DFT results

zinc-blende SiC, Na_{i}, q = +1, defect density 1×10²⁰ cm⁻³, without phonon-carrier scattering / r²SCAN + T-matrix and Boltzmann transport (remark: this method missed its lab check on dopants that give free carriers; the defect's scattering is probably a little low; may not be converged in the phonon mesh) / phonon thermal conductivity at 300 K with mean free paths limited to 20 nm by boundary scattering: 27.5 W m-1 K-1 / phonon thermal conductivity at 300 K with mean free paths limited to 100 nm by boundary scattering: 60.9 W m-1 K-1 / phonon thermal conductivity at 300 K with mean free paths limited to 1000 nm by boundary scattering: 124 W m-1 K-1
zinc indium gallium oxide (ZnInGaO4) [R3m], Si_{Zn}, ordered cell, q = +2, no phonon-electron scattering, n_def = 1e20 cm⁻³, isotropic average / r²SCAN + T-matrix and Boltzmann transport (remark: this method missed its lab check on dopants that give free carriers; the defect's scattering is probably a little low; the real, disordered material conducts heat much less well) / LTC at 300 K with the defect modelled solely by changes in interatomic force constants: 18.1 W m-1 K-1
beta-Ga2O3 [C2/m], O vacancy, 1×10²⁰ cm⁻³ defects of charge +2 on threefold O sites shared by two Ga-centered tetrahedra, ignoring phonon scattering by free carriers, a axis longest and b shortest / PBEsol (partly with r²SCAN force constants) + T-matrix and Boltzmann transport (remark: the same calculation in r2SCAN missed its lab check on dopants that give free carriers; the defect's scattering is probably a little low; a lower structure may have been missed; this charge state may not be the stable one) / lattice thermal conductivity κ_lat in the [100] direction at 300 K: 9.92 W m-1 K-1 / κL along b at 300 K: 15.0 W m-1 K-1 / lattice thermal conductivity κL along c* at 300 K: 12.6 W m-1 K-1
zinc-blende GaP [F-43m], H_{i}, q = -1, defect density 1×10²⁰ cm⁻³, without phonon-carrier scattering / r²SCAN + T-matrix and Boltzmann transport (remark: this method missed its lab check on dopants that give free carriers; the defect's scattering is probably a little low; may not be converged in the phonon mesh) / phonon thermal conductivity at 300 K with mean free paths limited to 20 nm by boundary scattering: 6.21 W m-1 K-1 / phonon thermal conductivity at 300 K with mean free paths limited to 100 nm by boundary scattering: 12.6 W m-1 K-1 / phonon thermal conductivity at 300 K with mean free paths limited to 1000 nm by boundary scattering: 22.1 W m-1 K-1